[r²SCAN] monoclinic zirconia in P2_1/c, H–Hf complex (H(i)–Hf(Zr)), defect charge of +1: Q_O (Bader, single atom at r = 1.2 Å from the defect centre) = -1.33 e, Q_O (Bader, single atom at r = 1.6 Å from the defect centre) = -1.32 e, Q_O (Bader, single atom at r = 2.2 Å from the defect centre) = -1.30 e, Q_O (Bader, single atom at r = 2.5 Å from the defect centre) = -1.35 e, Q_O (Bader, single atom at r = 2.8 Å from the defect centre) = -1.35 e, Q_Zr (Bader, single atom at r = 2.9 Å from the defect centre) = 2.66 e